First-principles data

initially bare bixbyite In2O3(111), after adsorbing 13.5 H per nm², 1.78 nm² cell by r²SCAN+rVV10 (remark: a rebuilt layer, which a real surface needn't reach; electrons probably enter the slab's conduction band, so it's sensitive to the cell and method) → mean Bader charge before the modification (surface In bonded to 1 H of the added atoms) 1.90 e, mean Bader charge after the modification (surface In bonded to 1 H of the added atoms) 1.76 e, mean length of the intact back bonds to O before the modification (surface In bonded to 1 H of the added atoms) 2.158 Å, mean length of the intact back bonds to O after the modification (surface In bonded to 1 H of the added atoms) 2.206 Å
beta-Si3N4 (P63/m), N on Si's site, charge -3 by r2SCAN → Bader charge of N (one atom 0.9 Å from the defect's centre) -0.58 e, Bader charge of N (one atom 1.3 Å from the defect's centre) -1.58 e, Bader charge of N (one atom 1.4 Å from the defect's centre) -1.64 e, Bader charge of Si (one atom 2.3 Å from the defect's centre) 3.09 e, Bader charge of N (one atom 2.4 Å from the defect's centre) -2.21 e, Bader charge of Si (one atom 2.6 Å from the defect's centre) 3.06 e
gas-phase dissociation 1,3-C4F6 → CF2CFCCF2 + F, parent molecule: hexafluoro-1,3-butadiene by r²SCAN-D4//ωB97X-D3(BJ) (remark: not checked against measurements) → bond dissociation energy at 0 K 4.37 eV
gas-phase reaction SnH3(nPr) → SnH2 + C3H8 by ωB97M-V//PBE0-D3(BJ) (remark: not checked against measurements) → activation enthalpy at 298 K (one step) 232.4 kJ/mol, Gibbs energy of activation at 298 K and 1 bar (one step) 231 kJ/mol, Gibbs energy of activation at 500 K and 1 bar (one step) 230 kJ/mol, Gibbs energy of activation at 700 K and 1 bar (one step) 229 kJ/mol
one Bi atom on free-standing graphene with a 21.8° tilt boundary of pentagons and heptagons by r²SCAN+rVV10 (remark: this method missed its lab check) → binding energy (at its deepest site, against the free atom, positive if bound) 0.19 eV, energy relative to the free atom (at the transition state for passing through) 10.24 eV, energy relative to bulk Bi (at its deepest site) 2.35 eV, energy relative to bulk Bi (at the transition state for passing through) 12.79 eV, energy relative to an adatom on the pristine sheet (at its deepest site) -0.02 eV, energy relative to an adatom on the pristine sheet (at the transition state for passing through) 10.42 eV
interstitial H inside the layer in free-standing monolayer 2H-WSe2 by dielectric-dependent range-separated hybrid r²SCAN → most stable charge with Fermi level in mid gap 1 e, highest stable charge 1 e, lowest stable charge -1 e
single P atom on a pristine freestanding h-BN monolayer, saddle-point configuration for penetration by rev-vdW-DF2 on r²SCAN+rVV10 geometries (remark: bonds of the sheet break open; the guest pulls one of the sheet's atoms from its place) → net spin moment 1 μB
Pca2_1 ZrO2 (001) slab in vacuum (6 cation layers), polar axis along c, 1×2 supercell (53 Å²) with 2 OH⁻ adsorbed on the positive surface and 2 H⁺ on the negative surface, 2 Al substituting for Zr and 1 oxygen vacancy, dopants in the outermost cation layer of the positive polar surface by PBEsol on r²SCAN+rVV10 geometries (remark: not checked against measurements; includes a lasting rearrangement of the host; sensitive to the arrangement of H) → change on doping in the vacuum-level step (polarization's positive face minus polarization's negative face) 0.00 eV
Mo(110), with half a layer of O in threefold hollows (2×1), Si atom (in SiH2; bonded to 2 H, and to 2 O of the surface) of reacted SiH2I2 (split into SiH2 (on O) and 2 × I (on Mo)), coverage 0.89 per nm² by r²SCAN ΔSCF on r²SCAN+rVV10 geometries (remark: not checked against measurements; other products may be lower) → core-level Si 2p3/2 binding-energy shift (relative to Si bonded to 2 H and 2 I in gaseous SiH2I2, after adding the adsorbate-free surface's work function) -1.04 eV, initial-state part of the Si 2p3/2 shift (relative to Si bonded to 2 H and 2 I in gaseous SiH2I2, after adding the adsorbate-free surface's work function) 0.53 eV, final-state (screening) part of the Si 2p3/2 shift (relative to Si bonded to 2 H and 2 I in gaseous SiH2I2, after adding the adsorbate-free surface's work function) -1.57 eV
the first transition state in the aqueous cleavage of the Si-N bond of Si(OH)-NH at a corner of the cage Si4(NH)6, whose other corners bear H (a cluster model of silicon nitride) by HF, 3 further explicit waters, etchant at 1 mol/L, associative path; at this point: Si-F forms by B3LYP-D4/C-PCM → Si-N distance (bond to the leaving group) 1.890 Å, magnitude of the imaginary frequency 106 cm-1, Si-F distance (forming bond) 2.507 Å, angle between the forming bond and the bond to the leaving group 178 degrees
Ru(PF3)_ads → Ru_ads + PF3_ads on ruthenium (0001) by harmonic transition-state theory on rev-vdW-DF2 (remark: this method missed its lab check on barriers; a bond is so stretched that an adsorbate may be little more than its pieces; a ligand is bound by another atom than usual) → log10 of the forward rate constant in s⁻¹ (200 °C) 8.1, log10 of the forward rate constant in s⁻¹ (300 °C) 8.9, log10 of the forward rate constant in s⁻¹ (400 °C) 9.5
amorphous InGaZnO4, O atom (bonded to 2 In, 1 Ga and 1 Zn; 3.80 Å from the defect) at an O vacancy holding two H (charge 0; as two H on metals; the missing O was bonded to 1 In, 1 Ga and 1 Zn; nearest metals Ga at 1.8 Å, Zn at 2.2 Å, In at 2.3 Å, Zn at 2.8 Å and Ga at 3.6 Å) by HSE06 on r²SCAN geometries (remark: such values missed their lab check; a learned potential made the glass; includes a lasting rearrangement of the glass) → quadrupole coupling C_Q of ¹⁷O -3.47 MHz
freestanding (110)-oriented monoclinic HfO2 (P21/c) thin film with a thickness of 8 cation layers, peroxide-type oxygen adsorption on both sides, 3 O per side per 38 Å² cell by r²SCAN+rVV10 (remark: not checked against measurements) → mean bond length of O bound to 3 cations (at the surface) 2.06 Å, mean Bader charge of O bound to 3 cations (at the surface) -1.27 e, mean bond length of peroxide O bound to 1 cation (at the surface) 2.04 Å, mean Bader charge of peroxide O bound to 1 cation (at the surface) -0.57 e, mean bond length of peroxide O bound to 2 cations (at the surface) 2.17 Å, mean Bader charge of peroxide O bound to 2 cations (at the surface) -0.65 e
gas-phase reaction SiH(NCO)⁻ → SiH + NCO⁻ by ωB97M-V//ωB97X-D3(BJ) (remark: not checked against measurements) → dissociation energy at 0 K 2.36 eV
N(Si)2 dangling-bond defect near the Si(001)/Si2N2O interface, 4.6 Å into the amorphous Si2N2O from interface 1, total charge 0, reaction: N-H + H′2 → N-H′ + HH′ by r²SCAN + harmonic transition-state theory (remark: one path at one site in one model; more than one step, with one saddle converged; only H's modes are counted; no tunnelling; not checked against measurements) → kinetic isotope effect on the forward rate, hydrogen over deuterium (at 125 °C) 4.4, kinetic isotope effect on the forward rate, hydrogen over deuterium (at 400 °C) 3.1, kinetic isotope effect on the reverse rate, hydrogen over deuterium (at 125 °C) 4.4, kinetic isotope effect on the reverse rate, hydrogen over deuterium (at 400 °C) 3.1
monoclinic As2Se3 (P21/c), Zr_{As}, 4e position, CN = 3 (Se), average neighbour distance 2.42 Å by HSE06 (remark: this charge state isn't settled) → distance from the Zr atom to its nearest neighbour, Se (charge +1) 2.57 Å, displacement of the Zr atom from the lattice site (charge +1) 0.73 Å, distance from the Zr atom to its nearest neighbour, Se (charge 0) 2.60 Å, displacement of the Zr atom from the lattice site (charge 0) 0.78 Å, distance from the Zr atom to its nearest neighbour, Se (charge -1) 2.62 Å, displacement of the Zr atom from the lattice site (charge -1) 0.73 Å